Calculated properties

DFT (r2SCAN) gives K2BiPaO6 (space group #221) a calculated direct band gap of 0.70 eV.
r2SCAN+rVV10 predicts that the (110) surface of Zn3As2Se6 (space group I-43m) has an ionization potential (IP) of 5.9 eV.
DFT (r2SCAN) predicts that ZrAu3 (space group #59) has a G-modulus of 48 GPa and an E of 130 GPa.
r2SCAN+rVV10 predicts that Sr4Bi2ScAlO12 (space group P-1) has a formation energy of -2.6 eV/atom.
hybrid DFT (HSE06) gives Ca3MgCdO5 (space group #156) a HSE06 Fermi surface complexity factor for electrons of 1.1, a smallest principal electron effective mass (HSE06) of 0.37 m₀, a largest principal electron effective mass (HSE06) of 1.23 m₀, a HSE06 minimum direct CB1–CB2 splitting near the CBM of 1.55 eV, an assured HSE06 conduction-band complexity factor of 1.1 and an assured conduction-band density of states effective mass at the HSE06 level of 0.51 m₀.
DFT (r2SCAN) gives CuMgScS3 (space group #160) an atomic volume of 18 Å^3/atom.
DFT (r2SCAN) predicts that spinel CuRh2S4 (space group #227) has a bulk modulus of 120 GPa.
DFT (r2SCAN) gives TcAlGe (space group #63) a formation energy of -0.4 eV/atom.
DFT (r2SCAN) gives Nb4O5 (space group #65) a total magnetic moment per atom of 0.0 μB/atom.
DFT (r2SCAN) gives the (010) surface of CoRuAu4Al3 (space group Cmcm) (no spin) a surface energy γ of 1.0 J/m².
DFT (r2SCAN) predicts that Li3FeN2(112) surface (space group #72) has a surface energy γ of 1.2 J/m².
DFT (r2SCAN) gives LaAuO (space group #129) a volumetric mass density of 9.42 g/cm3, a signed distance to the hull of all other phases (positive above) of -14 meV atom⁻¹ and a cohesive energy (E_coh) of 5.80 eV/atom.